DFT results

(101) surface of α-cristobalite SiO2 with a single-silanol density of 4.9 nm⁻², Si atom (in C6H15O6Si; bonded to 3 O, and to O of the surface) of the adsorbed product of the step O-Si(OEt)3* + O3 → O-Si(OEt)2(OCHMe-OOOH)* (earlier: Si(OEt)4 binds at O-H and loses OEt as EtOH), surface coverage 0.61 nm⁻²
functional: r2SCAN on r2SCAN+rVV10 geometries
remark: the product may have lower forms
ground-state q_Bader(Si): 3.21 e
atoms-in-molecules (AIM) charge on Si with the core vacancy present and its charge counted: 3.45 e
core-hole-induced increase in the adsorbate's Bader electron count (overestimates CT): 0.22